Relaxed structures from a DFT study of the reaction O-H* + Ti(OtBu)4 → O-Ti(OtBu)3* + tBuOH (first ligand exchange) on α-cristobalite SiO2(101) with 4.9 single silanols per nm²

They can include metastable forms, forms that only their symmetry keeps from distorting, and reference structures, such as a clean host or a free molecule. Many lattices were held, and may come from another functional. Learned potentials proposed many of the starting structures, and made any amorphous part.

A slab (16 C, 52 H, 68 O, 32 Si and 1 Ti atoms), relaxed in r2SCAN+rVV10 with the first 40 atoms held:
169
Lattice="12.8567 0 0 -2.0524 12.6918 0 0 0 30" pbc="T T F"
H 7.08 2.814 6
H 3.353 5.987 6
H -0.375 9.16 6
H 8.755 12.333 6
H 1.73 0.184 6.474
H 10.859 3.357 6.474
H 7.132 6.53 6.474
H 3.405 9.703 6.474
O 5.86 1.102 7.332
O 2.133 4.275 7.332
O 11.262 7.448 7.332
O 7.535 10.621 7.332
Si 6.589 2.542 7.355
Si 2.862 5.715 7.355
Si -0.866 8.888 7.355
Si 8.264 12.061 7.355
Si 2.254 0.294 7.843
O 9.266 0.518 7.774
Si 11.383 3.467 7.843
O 5.539 3.691 7.774
Si 7.656 6.64 7.843
O 1.812 6.864 7.774
Si 3.929 9.813 7.843
O 10.942 10.037 7.774
O 0 2.816 7.898
O 9.129 5.989 7.898
O 5.402 9.162 7.898
O 1.675 12.335 7.898
Si 5.232 0.017 8.345
O 2.383 1.84 8.29
Si 1.505 3.19 8.345
O 11.512 5.013 8.29
Si 10.634 6.363 8.345
O 7.785 8.186 8.29
Si 6.907 9.536 8.345
O 4.058 11.358 8.29
O 7.806 2.577 8.414
O 4.078 5.75 8.414
O 0.351 8.923 8.414
O 9.48 12.096 8.414
Si 9.105 1.721 8.848
Si 5.381 4.893 8.846
O 10.41 2.674 8.866
O 6.68 5.851 8.865
Si 1.65 8.065 8.852
O 2.954 9.019 8.868
Si 10.778 11.239 8.854
O -0.773 12.191 8.868
O 5.252 0.645 9.83
O 1.558 3.817 9.834
O 10.678 7.003 9.823
O 6.894 10.172 9.834
O 8.899 1.151 10.342
O 5.206 4.291 10.333
O 1.449 7.471 10.342
O 10.557 10.679 10.354
O 0.119 2.105 11.2
O 9.209 5.322 11.207
Si 4.612 0.401 11.29
Si 0.888 3.531 11.268
Si 10.004 6.734 11.257
O 5.47 8.53 11.299
Si 6.268 9.939 11.306
O 1.772 11.677 11.276
O 3.591 1.61 11.626
O -0.152 4.723 11.6
O 8.99 7.938 11.6
O 5.271 11.138 11.712
Si 9.411 1.357 11.862
Si 5.688 4.527 11.858
Si 1.935 7.662 11.874
Si 11.077 10.842 11.881
O -0.307 10.212 12.036
O 10.879 0.719 12.054
O 7.153 3.902 12.133
O 3.405 7.036 12.101
O 5.816 6.094 12.205
Si 12.416 1.091 12.339
O 9.553 2.922 12.251
O 2.048 9.223 12.266
O -1.662 12.4 12.313
O 5.787 0.459 12.397
O 2.011 3.532 12.436
Si 8.701 4.289 12.353
O 11.159 6.72 12.392
Si 4.942 7.443 12.383
O 7.466 9.933 12.394
Si 1.227 10.612 12.374
Si -0.375 5.855 12.738
O 8.38 0.603 12.838
Si 3.381 2.734 12.772
O 4.617 3.778 12.807
O 0.89 6.858 12.822
Si 8.772 9.055 12.755
O 10.051 10.044 12.848
Si 5.046 12.296 12.825
O -0.289 1.837 13.789
O 8.927 4.991 13.815
O 1.405 11.327 13.807
O 5.078 8.016 13.893
H 9.844 4.979 14.129
H 0.55 1.691 14.244
O 3.148 2.075 14.238
H -0.421 4.201 14.233
O -0.704 5.123 14.161
H 8.664 7.375 14.224
H 5.952 8.308 14.182
O 8.456 8.317 14.172
O 4.836 11.657 14.289
H 3.819 1.477 14.604
H 7.167 1.848 14.571
H 1.654 10.864 14.63
H 5.706 2.848 14.706
H 2.652 8.622 14.655
H 4.261 12.155 14.903
H -0.49 12.57 15.021
C 6.576 2.471 15.243
H 0.94 8.564 15.157
H 7.192 3.331 15.521
C 1.971 8.373 15.47
H 10.703 12.32 15.602
H 2.069 7.304 15.676
C -1.096 12.224 15.863
H -0.872 11.164 16.014
O 5.343 0.572 16.085
H 1.604 2.22 16.13
H 4.419 9.304 16.234
O 2.124 10.583 16.362
H 7.975 0.529 16.519
C 6.167 1.704 16.49
H -0.071 1.97 16.69
C 2.322 9.189 16.703
C 0.984 1.814 16.934
H 4.434 2.939 16.867
C 1.274 0.328 17.121
C 3.787 9.005 17.074
C 7.4 1.161 17.201
Ti 2.244 12.195 17.196
H 3.993 7.956 17.303
O 2.673 0.206 17.391
C 5.327 2.596 17.398
H 8.039 1.985 17.531
H 0.351 9.024 17.574
H 5.901 3.471 17.713
H 1.215 2.362 17.851
C 1.392 8.85 17.859
H 4.04 9.612 17.947
H 7.115 0.567 18.072
H 1.502 7.799 18.141
H 10.245 12.528 18.153
H 5.013 2.056 18.296
C -1.534 12.462 18.321
H -1.271 11.412 18.478
H 1.625 9.467 18.731
O 2.986 12.005 18.815
H 0.765 0.332 19.225
C 2.949 11.982 20.245
H 3.001 0.092 20.313
H 3.263 9.838 20.318
H 4.754 10.797 20.326
H 1.01 11.015 20.319
H 6.69 0.641 20.394
H 5.108 1.444 20.45
C 3.728 10.751 20.697
C 1.496 11.919 20.695
C 5.666 0.56 20.767
H 3.755 10.696 21.789
H 1.433 11.917 21.787
H 5.695 0.547 21.859

A slab (16 H, 64 O and 32 Si atoms), relaxed in r2SCAN+rVV10 with the first 40 atoms held:
112
Lattice="12.8567 0 0 -2.0524 12.6918 0 0 0 30" pbc="T T F"
H 7.08 2.814 6
H 3.353 5.987 6
H -0.375 9.16 6
H 8.755 12.333 6
H 1.73 0.184 6.474
H 10.859 3.357 6.474
H 7.132 6.53 6.474
H 3.405 9.703 6.474
O 5.86 1.102 7.332
O 2.133 4.275 7.332
O 11.262 7.448 7.332
O 7.535 10.621 7.332
Si 6.589 2.542 7.355
Si 2.862 5.715 7.355
Si -0.866 8.888 7.355
Si 8.264 12.061 7.355
Si 2.254 0.294 7.843
O 9.266 0.518 7.774
Si 11.383 3.467 7.843
O 5.539 3.691 7.774
Si 7.656 6.64 7.843
O 1.812 6.864 7.774
Si 3.929 9.813 7.843
O 10.942 10.037 7.774
O 0 2.816 7.898
O 9.129 5.989 7.898
O 5.402 9.162 7.898
O 1.675 12.335 7.898
Si 5.232 0.017 8.345
O 2.383 1.84 8.29
Si 1.505 3.19 8.345
O 11.512 5.013 8.29
Si 10.634 6.363 8.345
O 7.785 8.186 8.29
Si 6.907 9.536 8.345
O 4.058 11.358 8.29
O 7.806 2.577 8.414
O 4.078 5.75 8.414
O 0.351 8.923 8.414
O 9.48 12.096 8.414
Si 10.777 11.239 8.846
Si 9.108 1.72 8.85
O 10.409 2.676 8.866
Si 5.377 4.893 8.857
O 6.681 5.847 8.866
Si 1.647 8.066 8.852
O 2.955 9.017 8.869
O -0.771 12.189 8.868
O 5.277 0.622 9.843
O 1.551 3.84 9.819
O 10.646 7.008 9.824
O 6.939 10.156 9.834
O 8.938 1.134 10.347
O 10.543 10.664 10.334
O 5.181 4.329 10.36
O 1.41 7.51 10.351
O 0.141 2.121 11.201
Si 4.644 0.36 11.3
Si 0.895 3.554 11.259
O 9.214 5.343 11.255
Si 10.001 6.758 11.281
O 5.489 8.502 11.279
Si 6.299 9.905 11.29
O 1.805 11.634 11.288
O 3.618 1.561 11.634
O -0.15 4.73 11.611
O 8.991 7.961 11.649
O 5.282 11.119 11.624
Si 11.085 10.847 11.845
Si 9.451 1.362 11.867
Si 5.675 4.512 11.896
Si 1.928 7.649 11.877
O 3.407 7.025 12.003
O -0.311 10.171 11.976
O 10.921 0.741 12.107
O 7.15 3.892 12.095
O 9.555 2.926 12.236
O -1.602 12.406 12.241
Si 12.475 1.094 12.347
O 5.775 6.068 12.32
O 2.045 9.198 12.349
O 5.8 0.362 12.434
O 2.058 3.567 12.383
Si 8.689 4.286 12.373
O 11.189 6.754 12.379
Si 4.925 7.439 12.373
O 7.457 9.918 12.416
Si 1.204 10.579 12.353
O 8.412 0.583 12.833
Si 3.374 2.704 12.757
O 4.643 3.699 12.844
Si -0.376 5.861 12.752
O 0.914 6.836 12.841
Si 8.801 9.091 12.802
O 10.059 10.106 12.842
Si 5.111 12.25 12.771
O -0.156 1.789 13.807
O 1.318 11.334 13.798
O 8.838 4.925 13.856
O 5.097 8.048 13.869
H 4.892 8.978 14.02
H 0.756 1.772 14.136
O 3.013 1.988 14.178
O -0.728 5.145 14.17
H 9.734 5.076 14.185
O 4.964 11.501 14.212
H 3.405 1.119 14.327
H -0.437 4.233 14.285
O 8.693 8.454 14.282
H 8.041 7.76 14.423
H 1.162 10.81 14.588
H 5.629 11.713 14.871

A slab (12 C, 42 H, 67 O, 32 Si and 1 Ti atoms), relaxed in r2SCAN+rVV10 with the first 40 atoms held:
154
Lattice="12.8567 0 0 -2.0524 12.6918 0 0 0 30" pbc="T T F"
H 7.08 2.814 6
H 3.353 5.987 6
H -0.375 9.16 6
H 8.755 12.333 6
H 1.73 0.184 6.474
H 10.859 3.357 6.474
H 7.132 6.53 6.474
H 3.405 9.703 6.474
O 5.86 1.102 7.332
O 2.133 4.275 7.332
O 11.262 7.448 7.332
O 7.535 10.621 7.332
Si 6.589 2.542 7.355
Si 2.862 5.715 7.355
Si -0.866 8.888 7.355
Si 8.264 12.061 7.355
Si 2.254 0.295 7.843
O 9.267 0.518 7.774
Si 11.383 3.467 7.843
O 5.539 3.691 7.774
Si 7.656 6.64 7.843
O 1.812 6.864 7.774
Si 3.929 9.813 7.843
O 10.941 10.037 7.774
O 0 2.816 7.898
O 9.129 5.989 7.898
O 5.402 9.162 7.898
O 1.675 12.335 7.898
Si 5.232 0.017 8.345
O 2.383 1.84 8.29
Si 1.505 3.19 8.345
O 11.512 5.013 8.29
Si 10.634 6.363 8.345
O 7.785 8.186 8.29
Si 6.907 9.536 8.345
O 4.058 11.358 8.29
O 7.806 2.577 8.414
O 4.078 5.75 8.414
O 0.351 8.923 8.414
O 9.481 12.096 8.414
Si 10.777 11.238 8.847
Si 9.109 1.721 8.852
O 10.408 2.679 8.864
Si 5.379 4.891 8.851
O 6.68 5.848 8.865
Si 1.651 8.065 8.855
O 2.954 9.02 8.865
O -0.774 12.19 8.867
O 5.237 0.631 9.844
O 1.527 3.846 9.814
O 10.668 7.006 9.823
O 6.918 10.183 9.823
O 5.194 4.292 10.341
O 10.536 10.651 10.331
O 8.944 1.151 10.354
O 1.462 7.495 10.357
O 0.1 2.145 11.214
O 9.19 5.339 11.213
O 5.449 8.525 11.22
Si 4.591 0.391 11.307
Si 0.859 3.577 11.251
Si 9.984 6.751 11.254
Si 6.246 9.936 11.267
O 1.723 11.681 11.279
O -0.181 4.767 11.59
O 8.962 7.953 11.585
O 5.243 11.144 11.63
O 3.597 1.618 11.663
Si 9.417 1.376 11.888
Si 5.669 4.527 11.871
Si 1.925 7.696 11.898
Si 11.043 10.839 11.855
O -0.354 10.183 12.03
O 7.137 3.914 12.143
O 3.399 7.085 12.147
O 10.887 0.766 12.16
O 5.794 6.101 12.2
O -1.666 12.403 12.236
O 9.534 2.944 12.262
Si 4.951 7.469 12.35
O 2.026 9.254 12.306
O 5.752 0.375 12.434
Si 12.446 1.11 12.362
O 2.019 3.614 12.371
Si 8.682 4.309 12.364
O 11.135 6.758 12.394
O 7.412 9.927 12.388
Si 1.164 10.623 12.379
Si -0.399 5.892 12.738
Si 8.732 9.068 12.738
O 8.351 0.616 12.827
Si 3.341 2.77 12.778
O 4.613 3.774 12.838
O 0.873 6.886 12.831
O 9.998 10.071 12.826
Si 5.063 12.265 12.794
O -0.129 1.791 13.821
O 8.909 5.018 13.821
O 5.188 8.115 13.823
O 1.285 11.296 13.832
H 0.804 1.817 14.091
H 9.821 4.985 14.148
H 6.112 8.246 14.086
O 2.948 2.156 14.223
O -0.742 5.167 14.159
H 8.684 7.413 14.246
O 8.408 8.334 14.158
H -0.374 4.286 14.299
O 5.018 11.626 14.277
H 4.468 10.866 14.504
H 3.577 1.581 14.73
H -1.559 11.912 14.797
H 6.912 1.55 15.032
H 5.683 2.832 14.971
H 3.076 7.886 15.063
H 11.166 10.242 15.379
C 6.274 2.198 15.636
C 10.998 11.289 15.642
Ti 1.772 11.57 15.575
O 4.509 0.573 15.7
H 1.469 8.13 15.789
H 9.927 11.434 15.81
C 2.529 7.964 16.004
O 2.952 10.317 16.065
H 6.917 2.846 16.239
H 5.125 8.856 16.175
H 1.181 1.072 16.401
C 5.377 1.368 16.544
H 2.626 7.014 16.538
O 0.326 11.44 16.589
H 3.866 2.904 16.762
C 3.088 9.106 16.841
H 4.755 12.461 16.785
C -1.059 11.665 16.88
C 4.575 8.931 17.114
C 0.828 0.447 17.226
C 6.207 0.432 17.411
H 12.632 0.68 17.409
C 4.478 2.257 17.396
H 4.748 8.018 17.691
H 4.959 9.782 17.683
H -1.29 9.723 17.803
H 1.254 9.43 17.947
H 3.815 1.644 18.013
H 1.403 0.697 18.121
H 6.876 1.012 18.053
H 5.082 2.887 18.054
C 2.315 9.265 18.143
C -1.423 10.777 18.062
H 3.508 12.517 18.053
H 10.389 10.932 18.343
H 2.699 10.113 18.718
H 2.42 8.362 18.751
H -0.792 11.01 18.923

A slab (12 C, 42 H, 67 O, 32 Si and 1 Ti atoms), relaxed in r2SCAN+rVV10 with the first 40 atoms held:
154
Lattice="12.8567 0 0 -2.0524 12.6918 0 0 0 30" pbc="T T F"
H 7.08 2.814 6
H 3.353 5.987 6
H -0.375 9.16 6
H 8.755 12.333 6
H 1.73 0.184 6.474
H 10.859 3.357 6.474
H 7.132 6.53 6.474
H 3.405 9.703 6.474
O 5.86 1.102 7.332
O 2.133 4.275 7.332
O 11.262 7.448 7.332
O 7.535 10.621 7.332
Si 6.589 2.542 7.355
Si 2.862 5.715 7.355
Si -0.866 8.888 7.355
Si 8.264 12.061 7.355
Si 2.254 0.295 7.843
O 9.267 0.518 7.774
Si 11.383 3.467 7.843
O 5.539 3.691 7.774
Si 7.656 6.64 7.843
O 1.812 6.864 7.774
Si 3.929 9.813 7.843
O 10.941 10.037 7.774
O 0 2.816 7.898
O 9.129 5.989 7.898
O 5.402 9.162 7.898
O 1.675 12.335 7.898
Si 5.232 0.017 8.345
O 2.383 1.84 8.29
Si 1.505 3.19 8.345
O 11.512 5.013 8.29
Si 10.634 6.363 8.345
O 7.785 8.186 8.29
Si 6.907 9.536 8.345
O 4.058 11.358 8.29
O 7.806 2.577 8.414
O 4.078 5.75 8.414
O 0.351 8.923 8.414
O 9.481 12.096 8.414
Si 10.776 11.238 8.848
Si 9.109 1.721 8.851
O 10.408 2.679 8.864
Si 5.378 4.89 8.851
O 6.679 5.848 8.865
Si 1.651 8.065 8.856
O 2.953 9.021 8.866
O -0.773 12.188 8.867
O 5.241 0.627 9.846
O 1.528 3.851 9.811
O 10.673 7.006 9.822
O 6.915 10.186 9.824
O 5.193 4.283 10.337
O 10.529 10.661 10.336
O 8.941 1.153 10.353
O 1.465 7.492 10.357
O 0.115 2.138 11.205
Si 0.865 3.575 11.248
O 9.194 5.34 11.21
O 5.458 8.523 11.22
Si 4.598 0.386 11.31
Si 9.992 6.75 11.254
Si 6.251 9.937 11.272
O 1.731 11.674 11.28
O -0.181 4.759 11.593
O 8.974 7.956 11.585
O 3.6 1.61 11.664
O 5.249 11.141 11.65
Si 9.421 1.377 11.884
Si 5.672 4.515 11.867
Si 1.93 7.688 11.899
Si 11.043 10.844 11.857
O -0.354 10.182 12.018
O 10.893 0.766 12.145
O 7.144 3.906 12.133
O 3.407 7.085 12.147
O 5.798 6.09 12.187
O 9.544 2.946 12.259
Si 4.962 7.461 12.345
O 2.024 9.247 12.307
O -1.662 12.404 12.254
O 5.754 0.37 12.442
Si 12.45 1.116 12.36
O 2.032 3.619 12.36
Si 8.686 4.307 12.359
O 11.142 6.756 12.394
O 7.424 9.926 12.387
Si 1.164 10.615 12.371
Si -0.394 5.884 12.74
Si 8.742 9.068 12.739
O 8.359 0.62 12.827
Si 3.343 2.764 12.777
O 4.623 3.76 12.84
O 0.88 6.877 12.832
O 10.007 10.073 12.839
Si 5.07 12.268 12.809
O -0.142 1.82 13.809
O 8.907 5.02 13.815
O 5.214 8.095 13.82
O 1.268 11.281 13.831
H 0.783 1.818 14.11
H 9.816 4.981 14.15
H 6.139 8.228 14.075
O 2.93 2.154 14.216
O -0.737 5.159 14.161
H 8.68 7.396 14.227
O 8.42 8.325 14.157
H -0.392 4.266 14.285
O 5.036 11.651 14.3
H 4.429 10.953 14.583
H 3.526 1.558 14.735
H -1.544 11.924 14.825
H -0.858 9.485 14.935
H 5.618 2.773 15.021
H 3.227 7.867 15.094
H 6.821 1.474 15.177
Ti 1.73 11.517 15.582
C 6.17 2.153 15.731
O 4.388 0.545 15.77
H 9.903 11.616 15.847
H 1.635 8.054 15.867
H 10.594 9.134 15.947
C -1.89 11.87 15.859
C 2.709 7.95 16.049
C -1.217 9.452 15.968
O 2.997 10.327 16.023
H 5.258 9.02 16.099
H 0.282 0.162 16.32
H 6.796 2.812 16.339
H -0.636 8.709 16.521
C 5.22 1.365 16.625
H 2.874 7.028 16.613
C -1.091 10.824 16.621
O 0.289 11.223 16.575
H 3.726 2.928 16.712
C 3.232 9.15 16.829
H 4.576 12.462 16.992
C 4.735 9.069 17.054
C 4.289 2.29 17.398
C 6 0.456 17.565
H 4.982 8.175 17.633
H 5.083 9.948 17.603
H 3.581 1.705 17.991
H 1.422 9.403 17.99
H 4.864 2.93 18.074
C -1.496 10.777 18.088
H 6.64 1.053 18.22
C 2.497 9.302 18.153
H 10.311 10.487 18.179
H 3.265 12.567 18.193
H -1.363 11.758 18.549
H -0.888 10.049 18.632
H 2.851 10.185 18.692
H 2.674 8.424 18.779

A slab (12 C, 42 H, 67 O, 32 Si and 1 Ti atoms), relaxed in r2SCAN+rVV10 with the first 40 atoms held:
154
Lattice="12.8567 0 0 -2.0524 12.6918 0 0 0 30" pbc="T T F"
H 7.08 2.814 6
H 3.353 5.987 6
H -0.375 9.16 6
H 8.755 12.333 6
H 1.73 0.184 6.474
H 10.859 3.357 6.474
H 7.132 6.53 6.474
H 3.405 9.703 6.474
O 5.86 1.102 7.332
O 2.133 4.275 7.332
O 11.262 7.448 7.332
O 7.535 10.621 7.332
Si 6.589 2.542 7.355
Si 2.862 5.715 7.355
Si -0.866 8.888 7.355
Si 8.264 12.061 7.355
Si 2.254 0.295 7.843
O 9.267 0.518 7.774
Si 11.383 3.467 7.843
O 5.539 3.691 7.774
Si 7.656 6.64 7.843
O 1.812 6.864 7.774
Si 3.929 9.813 7.843
O 10.941 10.037 7.774
O 0 2.816 7.898
O 9.129 5.989 7.898
O 5.402 9.162 7.898
O 1.675 12.335 7.898
Si 5.232 0.017 8.345
O 2.383 1.84 8.29
Si 1.505 3.19 8.345
O 11.512 5.013 8.29
Si 10.634 6.363 8.345
O 7.785 8.186 8.29
Si 6.907 9.536 8.345
O 4.058 11.358 8.29
O 7.806 2.577 8.414
O 4.078 5.75 8.414
O 0.351 8.923 8.414
O 9.481 12.096 8.414
Si 10.776 11.238 8.848
Si 9.109 1.721 8.851
O 10.409 2.679 8.864
Si 5.378 4.89 8.851
O 6.68 5.848 8.866
Si 1.651 8.065 8.856
O 2.954 9.021 8.866
O -0.773 12.188 8.868
O 5.241 0.628 9.845
O 1.532 3.851 9.811
O 10.675 7.005 9.823
O 6.918 10.186 9.823
O 5.192 4.285 10.338
O 10.527 10.662 10.336
O 8.94 1.154 10.354
O 1.465 7.492 10.357
O 0.119 2.133 11.199
Si 0.87 3.571 11.247
O 9.201 5.336 11.212
O 5.465 8.516 11.215
Si 4.6 0.383 11.311
Si 9.997 6.746 11.256
Si 6.255 9.932 11.27
O 1.738 11.67 11.278
O -0.177 4.754 11.592
O 8.979 7.951 11.59
O 5.25 11.133 11.647
O 3.6 1.603 11.671
Si 9.422 1.374 11.885
Si 5.673 4.513 11.867
Si 1.931 7.686 11.898
Si 11.044 10.843 11.856
O -0.353 10.18 12.011
O 10.895 0.765 12.141
O 7.146 3.905 12.13
O 3.41 7.084 12.143
O 5.8 6.087 12.194
O 9.543 2.941 12.266
Si 4.964 7.459 12.343
O 2.023 9.244 12.309
O -1.659 12.404 12.255
O 5.76 0.367 12.439
Si 12.452 1.115 12.356
O 2.034 3.613 12.361
Si 8.688 4.305 12.361
O 11.148 6.751 12.395
O 7.427 9.922 12.386
Si 1.164 10.613 12.369
Si -0.389 5.877 12.741
Si 8.746 9.065 12.741
O 8.363 0.609 12.827
Si 3.345 2.76 12.782
O 4.625 3.757 12.839
O 0.885 6.87 12.832
O 10.01 10.072 12.839
Si 5.072 12.261 12.806
O -0.142 1.828 13.801
O 8.904 5.02 13.816
O 5.212 8.101 13.816
O 1.264 11.282 13.828
H 0.781 1.821 14.109
H 6.137 8.232 14.074
O 2.936 2.156 14.224
H 9.812 4.98 14.153
O -0.731 5.148 14.16
H 8.678 7.393 14.227
O 8.424 8.324 14.16
H -0.397 4.249 14.275
O 5.032 11.639 14.295
H 4.434 10.928 14.561
H 3.536 1.564 14.743
H -1.536 11.968 14.804
H -0.872 9.524 14.916
H 5.59 2.807 15.049
H 3.178 7.864 15.037
H 6.807 1.513 15.109
Ti 1.727 11.52 15.579
C 6.174 2.166 15.713
O 4.411 0.539 15.765
H 1.575 8.07 15.78
H 9.9 11.674 15.817
C -1.891 11.916 15.835
H 10.572 9.18 15.921
C -1.237 9.492 15.947
C 2.641 7.938 15.983
O 2.971 10.308 16.023
H 5.208 8.972 16.095
H 0.289 0.207 16.298
H 6.821 2.807 16.319
H 2.773 6.999 16.53
H -0.664 8.745 16.503
C 5.268 1.338 16.616
C -1.106 10.863 16.602
O 0.278 11.251 16.568
H 3.76 2.877 16.814
C 3.174 9.108 16.801
H 4.653 12.44 16.87
C 4.672 8.998 17.044
C 6.095 0.407 17.491
C 4.359 2.226 17.456
H 4.9 8.081 17.594
H 5.026 9.852 17.627
H 1.352 9.347 17.947
H 6.755 0.992 18.138
H 3.682 1.614 18.06
H 4.954 2.852 18.127
C 2.424 9.24 18.12
H 10.276 10.539 18.143
C -1.527 10.818 18.064
H 3.393 12.489 18.128
H -1.39 11.798 18.529
H -0.931 10.085 18.615
H 2.592 8.35 18.732
H 2.775 10.112 18.677

A slab (12 C, 42 H, 67 O, 32 Si and 1 Ti atoms), relaxed in r2SCAN+rVV10 with the first 40 atoms held:
154
Lattice="12.8567 0 0 -2.0524 12.6918 0 0 0 30" pbc="T T F"
H 7.08 2.814 6
H 3.353 5.987 6
H -0.375 9.16 6
H 8.755 12.333 6
H 1.73 0.184 6.474
H 10.859 3.357 6.474
H 7.132 6.53 6.474
H 3.405 9.703 6.474
O 5.86 1.102 7.332
O 2.133 4.275 7.332
O 11.262 7.448 7.332
O 7.535 10.621 7.332
Si 6.589 2.542 7.355
Si 2.862 5.715 7.355
Si -0.866 8.888 7.355
Si 8.264 12.061 7.355
Si 2.254 0.294 7.843
O 9.266 0.518 7.774
Si 11.383 3.467 7.843
O 5.539 3.691 7.774
Si 7.656 6.64 7.843
O 1.812 6.864 7.774
Si 3.929 9.813 7.843
O 10.942 10.037 7.774
O 0 2.816 7.898
O 9.129 5.989 7.898
O 5.402 9.162 7.898
O 1.675 12.335 7.898
Si 5.232 0.017 8.345
O 2.383 1.84 8.29
Si 1.505 3.19 8.345
O 11.512 5.013 8.29
Si 10.634 6.363 8.345
O 7.785 8.186 8.29
Si 6.907 9.536 8.345
O 4.058 11.358 8.29
O 7.806 2.577 8.414
O 4.078 5.75 8.414
O 0.351 8.923 8.414
O 9.48 12.096 8.414
Si 10.776 11.239 8.847
Si 9.109 1.721 8.852
O 10.409 2.679 8.865
Si 5.378 4.89 8.851
O 6.679 5.848 8.866
Si 1.652 8.065 8.856
O 2.954 9.021 8.867
O -0.773 12.189 8.868
O 5.243 0.631 9.844
O 1.529 3.852 9.81
O 10.673 7.006 9.822
O 6.917 10.185 9.824
O 5.191 4.284 10.338
O 10.529 10.66 10.334
O 8.942 1.155 10.355
O 1.467 7.493 10.359
O 0.114 2.141 11.205
Si 0.866 3.577 11.248
O 9.196 5.339 11.213
O 5.46 8.522 11.221
Si 4.599 0.388 11.308
Si 9.993 6.75 11.255
Si 6.254 9.936 11.272
O 1.734 11.675 11.272
O -0.178 4.762 11.592
O 8.974 7.955 11.587
O 5.25 11.14 11.649
O 3.599 1.608 11.667
Si 9.421 1.377 11.887
Si 5.671 4.515 11.868
Si 1.932 7.69 11.9
Si 11.043 10.845 11.854
O -0.353 10.184 12.017
O 10.893 0.768 12.147
O 7.143 3.907 12.134
O 5.797 6.089 12.191
O 3.408 7.088 12.154
O -1.66 12.406 12.248
O 9.542 2.945 12.266
Si 4.964 7.462 12.348
O 2.024 9.249 12.308
O 5.755 0.369 12.44
Si 12.451 1.117 12.36
O 2.033 3.621 12.359
Si 8.686 4.308 12.362
O 11.143 6.758 12.395
O 7.425 9.926 12.389
Si 1.166 10.619 12.366
Si -0.393 5.886 12.74
Si 8.744 9.068 12.74
O 8.36 0.616 12.828
Si 3.342 2.763 12.779
O 4.623 3.759 12.84
O 0.881 6.879 12.834
O 10.008 10.074 12.836
Si 5.069 12.267 12.808
O -0.137 1.818 13.809
O 8.905 5.023 13.817
O 5.22 8.096 13.822
O 1.273 11.292 13.822
H 0.788 1.816 14.109
H 6.145 8.229 14.077
O 2.927 2.157 14.217
H 9.814 4.986 14.151
O -0.739 5.16 14.16
H 8.681 7.394 14.222
O 8.429 8.325 14.159
H -0.387 4.27 14.289
O 5.032 11.648 14.298
H 4.416 10.958 14.58
H 3.521 1.563 14.741
H -0.76 9.465 14.838
H -1.546 11.889 14.779
H 5.599 2.782 15.012
H 6.798 1.476 15.135
H 3.277 7.867 15.107
Ti 1.719 11.522 15.578
C 6.162 2.154 15.706
H 9.883 11.457 15.73
O 4.374 0.551 15.781
H 10.69 9.023 15.81
C 10.928 11.774 15.795
H 1.678 8.029 15.869
C -1.139 9.39 15.861
O 2.986 10.333 16.018
C 2.752 7.949 16.059
H 5.276 9.086 16.101
H 0.165 0.053 16.295
H 6.804 2.806 16.305
H -0.535 8.662 16.411
O 0.264 11.218 16.55
C 5.229 1.367 16.618
H 2.933 7.036 16.633
C -1.097 10.749 16.55
H 3.738 2.931 16.738
C 3.246 9.166 16.83
H 4.588 12.461 16.951
C 4.751 9.12 17.056
C 4.319 2.296 17.412
C 6.026 0.455 17.538
H 5.018 8.229 17.631
H 5.08 10.003 17.61
H 3.626 1.714 18.026
H 1.428 9.383 17.985
C -1.534 10.641 18.004
H 4.912 2.938 18.068
H 10.288 10.294 18.059
H 6.682 1.05 18.179
C 2.505 9.311 18.152
H 3.304 12.567 18.18
H -0.903 9.932 18.546
H -1.466 11.615 18.495
H 2.835 10.208 18.684
H 2.702 8.443 18.786
